* I4/m Nb5Se4(100) on F-43m SiC(110): r²SCAN+rVV10 with HSE06 band edges (remark: this method failed a lab check: a barrier's change between two metals on one substrate) n-SBH 0.52 eV, p-SBH 1.70 eV
* P6/mmm NbAu2(11-20) on Fm-3m MgSe(100): r²SCAN+rVV10 smallest cross-interface atomic separation 2.74 angstrom, interfacial dipole energy 2.12 eV
* ZrRu/β-Ga₂O₃(001) interface: DFT (r2SCAN) interface energy per unit area -1.25 J m⁻²
* P63/mmc MoTe2(0001) on I41/a NbO2(100): r²SCAN+rVV10 with HSE06 band edges band offset VBM(MoTe₂) − VBM(NbO₂) 0.22 eV, band offset CBM(MoTe₂) − CBM(NbO₂) -0.09 eV
* a-B₀.₆Hf₀.₄O₁.₀₃N₀.₄₄ deposited on 4H-SiC: r²SCAN with hybrid band edges (remark: a learned potential made the glass; this method failed a lab check: barrier for electrons) conduction band offset (barrier for electrons) 1.254 eV
* TaIr₃(110) [Pm3̄m] deposited on B₆P(011̄2) [R3̄m]: r²SCAN+rVV10 smallest cross-interface atomic separation 2.01 angstrom, interfacial dipole energy -0.06 eV
* crystalline TaWN₂/a-Al₂O₃ gate stack, with 4.5 O/nm² at the interface: r²SCAN with HSE06 band edges (remark: a learned potential made the glass; doubtful) p-SBH 3.657 eV
* ZrSiS(001) [P4/nmm] deposited on CaMoO₄(001) [I4₁/a]: r²SCAN+rVV10 smallest cross-interface atomic separation 2.27 angstrom, interfacial dipole energy 0.60 eV
* F-43m InP(110) on P63mc InN(11-20): r²SCAN+rVV10 with HSE06 band edges band offset VBM(InP) − VBM(InN) 0.85 eV, band offset CBM(InP) − CBM(InN) 1.55 eV
* crystalline Cr/a-HfSiO₄ gate stack, with 7 O/nm² at the interface: DFT (r2SCAN) (remark: a learned potential made the glass) separated-electrode WF 5.477 eV, rigid work of separation 1.016 J m⁻²
* K-terminated cubic perovskite-type KMgF₃(001) covered by Fe(110): r²SCAN+rVV10 interfacial distance 2.63 angstrom
* Sb(0001) on ZrO2(100) (polar orthorhombic hafnia structure): r²SCAN+rVV10 with HSE06 band edges n-SBH 1.72 eV
* TiAl(101) on CaF2(110) (fluorite structure): r²SCAN+rVV10 interfacial distance 2.16 angstrom
* Sb(0001) [R3̄m]/Sn₂S₃(001) [Pnma] stack: r²SCAN+rVV10 with HSE06 band edges (remark: this method failed a lab check: a barrier's change between two metals on one substrate) n-SBH 0.30 eV, p-SBH 0.92 eV
* largely disordered La3Pt on amorphous ZrO2 with 2 O/nm² between them: DFT (r2SCAN) (remark: a learned potential made the glass) separated-electrode WF 2.727 eV, rigid work of separation 4.656 J m⁻²
* P substituting for Ge at the interface between GeO₂ and the Ge(001) substrate, 1.55×10¹⁴/cm²: hybrid DFT (HSE06) (remark: a nearly equal site gives another shift; an idealized interface; this method failed its lab check) E(impurity at interface) − E(impurity in bulk Ge) -1.65 eV, dopant-induced potential step at the GeO₂/Ge interface (positive when GeO₂ bands rise relative to Ge) -1.29 eV
* LaRh₂(111) [Fd3̄m] deposited on TbHg(111) [Pm3̄m]: r²SCAN+rVV10 work of separation (WoS) 3.40 J m⁻², smallest cross-interface atomic separation 2.78 angstrom, Φ(LaRh₂) − Φ(TbHg) 0.29 eV
* P4/mmm MnPd(110) on I4/mcm Co2B(110): r²SCAN+rVV10 work of separation (WoS) 3.55 J m⁻², smallest cross-interface atomic separation 2.46 angstrom, Φ(MnPd) − Φ(Co₂B) -0.63 eV
* NbP(101) [I4₁md] deposited on InN(101̄0) [P6₃mc]: r²SCAN+rVV10 smallest cross-interface atomic separation 1.76 angstrom, interfacial dipole energy 0.20 eV
* bilayer of NbTe₂: r²SCAN+rVV10 out-of-plane interlayer force constant per unit area 75.6 GPa/nm, shear stiffness Ks 29.8 GPa/nm, vertical distance between the layers' facing surface atoms 2.687 angstrom
* Fd-3m Ge(110) on P-4m2 AlGaAs2(112) [zincblende (110)], fit 2: r²SCAN+rVV10 with dielectric-dependent hybrid r²SCAN band edges (remark: not checked against measurements) band offset VBM(Ge) − VBM(AlGaAs₂) 0.98 eV, band offset CBM(Ge) − CBM(AlGaAs₂) -0.26 eV
* Ti₂GaN(0001) [P6₃/mmc] deposited on BP(110) [F4̄3m]: r²SCAN+rVV10 (remark: this method failed a lab check: work of separation) work of separation (WoS) 4.04 J m⁻²
* YMg(110) [Pm3̄m] deposited on Ge₂Sb₂Te₅(0001) [P3̄m1]: r²SCAN+rVV10 (remark: this method failed a lab check: work of separation) work of separation (WoS) 1.64 J m⁻²
* BaF₂(111) [Fm3̄m] deposited on Nb(110) [Im3̄m]: r²SCAN+rVV10 (remark: this method missed its lab check) bulk static dielectric constant of the film material along the film normal 7.33, optical dielectric constant of the film's bulk crystal along the film normal 2.30